{"compound": "Sn₄PdRh₃", "space_group": "Pm, no. 6", "method": "r²SCAN", "remark": "metallic, and in good metals electrons carry most of the heat", "ratio of bulk modulus to shear modulus": 2.99, "speed of sound (longitudinal) [km s⁻¹]": 4.26, "shear-wave speed cs [km s⁻¹]": 2.05, "vm [km s⁻¹]": 2.31, "Debye temperature [K]": 258, "glass limit of κ_lat [W m⁻¹ K⁻¹]": 0.66}
{"compound": "Rh4CuGe2", "space_group": "R-3m", "method": "r²SCAN", "remark": "metallic, and in good metals electrons carry most of the heat", "ratio of bulk modulus to shear modulus": 2.64, "speed of sound (longitudinal) [km s⁻¹]": 5.50, "shear-wave speed cs [km s⁻¹]": 2.76, "vm [km s⁻¹]": 3.10, "Debye temperature [K]": 381, "glass limit of κ_lat [W m⁻¹ K⁻¹]": 1.0}
{"compound": "Zr₃Mg₅", "space_group": "P4/mmm, no. 123", "method": "r²SCAN", "remark": "metallic, and in good metals electrons carry most of the heat", "ratio of bulk modulus to shear modulus": 1.64, "speed of sound (longitudinal) [km s⁻¹]": 5.29, "shear-wave speed cs [km s⁻¹]": 3.07, "vm [km s⁻¹]": 3.40, "Debye temperature [K]": 358, "glass limit of κ_lat [W m⁻¹ K⁻¹]": 0.79}
{"compound": "Ni₂ErB₂C", "space_group": "I4/mmm, no. 139", "method": "r²SCAN", "remark": "metallic, and in good metals electrons carry most of the heat", "ratio of bulk modulus to shear modulus": 2.43, "speed of sound (longitudinal) [km s⁻¹]": 6.10, "shear-wave speed cs [km s⁻¹]": 3.15, "vm [km s⁻¹]": 3.52, "Debye temperature [K]": 478, "glass limit of κ_lat [W m⁻¹ K⁻¹]": 1.4}
{"compound": "Sc2FeCo5B2", "space_group": "P4/mbm", "method": "r²SCAN", "remark": "metallic, and in good metals electrons carry most of the heat", "ratio of bulk modulus to shear modulus": 1.54, "speed of sound (longitudinal) [km s⁻¹]": 7.17, "shear-wave speed cs [km s⁻¹]": 4.23, "vm [km s⁻¹]": 4.69, "Debye temperature [K]": 626, "glass limit of κ_lat [W m⁻¹ K⁻¹]": 1.8}
{"compound": "Ga₆PdRu₅", "space_group": "Immm, no. 71", "method": "r²SCAN", "remark": "metallic, and in good metals electrons carry most of the heat", "ratio of bulk modulus to shear modulus": 2.12, "speed of sound (longitudinal) [km s⁻¹]": 5.79, "shear-wave speed cs [km s⁻¹]": 3.12, "vm [km s⁻¹]": 3.48, "Debye temperature [K]": 434, "glass limit of κ_lat [W m⁻¹ K⁻¹]": 1.2}
{"compound": "LaY2Ag6", "space_group": "P6/mmm", "method": "r²SCAN", "remark": "metallic, and in good metals electrons carry most of the heat", "ratio of bulk modulus to shear modulus": 3.69, "speed of sound (longitudinal) [km s⁻¹]": 3.44, "shear-wave speed cs [km s⁻¹]": 1.53, "vm [km s⁻¹]": 1.73, "Debye temperature [K]": 181, "glass limit of κ_lat [W m⁻¹ K⁻¹]": 0.45}
{"compound": "AlHgCsF₆", "space_group": "Imma, no. 74", "method": "r²SCAN", "ratio of bulk modulus to shear modulus": 2.03, "speed of sound (longitudinal) [km s⁻¹]": 3.58, "shear-wave speed cs [km s⁻¹]": 1.95, "vm [km s⁻¹]": 2.18, "Debye temperature [K]": 257, "glass limit of κ_lat [W m⁻¹ K⁻¹]": 0.66}